DFT results

We ran PBE on KNbO2S in P4mm, no. 99 and found that its heat of formation is -2.02 eV/atom.
We ran PBE on Ru2Si in P63/mmc, no. 194 (remark: doubtful: it includes the strain energy of another functional's geometry) and found that its heat of formation is -0.10 eV/atom.
We ran PBEsol on HfZr5N6 in C2/m, no. 12 and found that its heat of formation is -1.98 eV/atom.
We ran PBEsol on ordered Mg0.4Hg0.6S in Imm2, no. 44 and found that its heat of formation is -0.66 eV/atom.
We ran SevenNet-l3i5 (machine-learned potential) on RuPdNi2Si4 in Pm, no. 6 (remark: doubtful: it relaxed to a cell whose proportions differ from the given one's by over 8%) and found that its heat of formation is -0.55 eV/atom.
When Ba3WSe6 in Fm-3m is calculated with PBE (remark: doubtful: it includes the strain energy of another functional's geometry), the heat of formation is -1.07 eV/atom.
We ran LDA on HfSTe in P63mc and found that its heat of formation is -1.19 eV/atom.
We ran PBE on CdMgSSe in R3m, no. 160 and found that its heat of formation is -0.98 eV/atom.